DFT results

Mg$_{2}$InAlO$_{5}$ (Cmcm) | DFT-r2SCAN | calculated density 5.11 g/cm^3 | E$_{coh}$ 5.33 eV/atom
Ba4Ir2O9 (P-3m1) | DFT-r2SCAN | calculated density 7.50 g/cm^3 | energy relative to competing phases 25 meV/atom | E$_{coh}$ 5.27 eV/atom | density of states at the Fermi level 0.17 per eV per atom
CrBe$_{31}$C$_{16}$ (I$\bar{4}$3m) | DFT-r2SCAN | calculated density 2.60 g/cm^3 | energy relative to competing phases 75 meV/atom | E$_{coh}$ 5.26 eV/atom | density of states at the Fermi level 0.14 per eV per atom
Y2CoCuGa2 (Pmc21) | DFT-r2SCAN | calculated density 6.55 g/cm^3 | energy relative to competing phases 37 meV/atom | E$_{coh}$ 4.26 eV/atom | density of states at the Fermi level 0.60 per eV per atom